Calculated properties

Formula & Symmetry & Method & Remark & Formation enthalpy [eV/atom] \\
\hline
YLaCd & #63 & r2SCAN-L & doubtful: it includes the strain energy of another functional's geometry & -0.2 \\
ZrTiAg & P4/nmm & r2SCAN-L & - & 0.0 \\